Pt$_3$S$_2$Se$_2$Te$_2$ in P3m1, no. 156, As replacing Se (site 1 of 2), 1 of 8 replaced by r²SCAN+D3(BJ) -> density of states N(E) averaged over approximately E$_F$ ± 0.4 eV 0.235 states/eV per atom
Ca$_2$Cu$_3$Ga in P6$_3$/mmc, no. 194, neutral Ca-site vacancy, 36-atom supercell by r²SCAN+SOC -> density of states N(E) averaged over approximately E$_F$ ± 0.4 eV 0.440 states/eV per atom
SnZn$_2$Zr$_5$ in Fmmm, no. 69, neutral Sn-site vacancy, 32-atom supercell by WC -> density of states N(E) averaged over approximately E$_F$ ± 0.4 eV 1.327 states/eV per atom
N$_3$NbTa$_2$ in Amm2, no. 38 by DFT-PBEsol (remark: doubtful: the average over energy may be far from the value at the Fermi level itself, and can even change the other way) -> density of states N(E) averaged over approximately E$_F$ ± 0.4 eV 0.105 states/eV per atom